First-principles data

We ran the free ion's multiplets on scheelite europium(III) arsenate and found that its free-ion μ_eff of the f ion at room temperature is 3.1 μ_B. When EuAlTeO6 in P312 is calculated with the free ion's multiplets, the free-ion μ_eff of the f ion at room temperature is 3.1 μ_B. When U2CN in R-3m is calculated with the free ion's multiplets, the free-ion μ_eff of the f ion at room temperature is 3.7 μ_B. When YbAs2O4Cl in Pnc2 is calculated with the free ion's multiplets, the free-ion μ_eff of the f ion at room temperature is 4.5 μ_B. We ran the free ion's multiplets on Eu2MgPBr3 in P-3m1 and found that its free-ion μ_eff of the f ion at room temperature is 7.9 μ_B. When Eu2PO3N in C2/m is calculated with the free ion's multiplets, the free-ion μ_eff of the f ion at room temperature is 7.9 μ_B. We ran the free ion's multiplets on Sm3Lu3MoTe2 in Amm2 and found that its free-ion μ_eff of the f ion at room temperature is 1.6 μ_B. When LiSmSe2 in R-3m is calculated with the free ion's multiplets, the free-ion μ_eff of the f ion at room temperature is 1.6 μ_B. We ran the free ion's multiplets on Eu2BrClF2 in P4mm and found that its free-ion μ_eff of the f ion at room temperature is 7.9 μ_B. We ran the free ion's multiplets on SmAl2Sn2 in P-3m1 and found that its free-ion μ_eff of the f ion at room temperature is 1.6 μ_B. When KEuO2 in R-3m is calculated with the free ion's multiplets, the free-ion μ_eff of the f ion at room temperature is 3.1 μ_B. We ran the free ion's multiplets on ytterbium oxybromide in P4/nmm and found that its free-ion μ_eff of the f ion at room temperature is 4.5 μ_B. When Sr2YbSbO6 in P21/c is calculated with the free ion's multiplets, the free-ion μ_eff of the f ion at room temperature is 4.5 μ_B. We ran the free ion's multiplets on Cs2CeI6 in Fm-3m and found that its free-ion μ_eff of the f ion at room temperature is 2.6 μ_B. We ran the free ion's multiplets on Li10Sm2Zn3 in I4/mmm and found that its free-ion μ_eff of the f ion at room temperature is 1.6 μ_B. When EuTiO3Br in C2/m is calculated with the free ion's multiplets, the free-ion μ_eff of the f ion at room temperature is 3.1 μ_B. We ran the free ion's multiplets on europium(II) carbonate in R3m and found that its free-ion μ_eff of the f ion at room temperature is 7.9 μ_B. We ran the free ion's multiplets on Yb2O2S in P-3m1 and found that its free-ion μ_eff of the f ion at room temperature is 4.5 μ_B. When LuUCN in P4/mmm is calculated with the free ion's multiplets, the free-ion μ_eff of the f ion at room temperature is 3.7 μ_B. We ran the free ion's multiplets on RbEuHf2O6 in P-31m and found that its free-ion μ_eff of the f ion at room temperature is 3.1 μ_B. When Eu(OH)Br2 in P21/m is calculated with the free ion's multiplets, the free-ion μ_eff of the f ion at room temperature is 3.1 μ_B. We ran the free ion's multiplets on Sm7Cd6Si2 in Cmmm and found that its free-ion μ_eff of the f ion at room temperature is 1.6 μ_B. When UB3C3 in Pm-3n is calculated with the free ion's multiplets, the free-ion μ_eff of the f ion at room temperature is 3.8 μ_B. We ran the free ion's multiplets on uranium mononitride in R-3m and found that its free-ion μ_eff of the f ion at room temperature is 3.7 μ_B.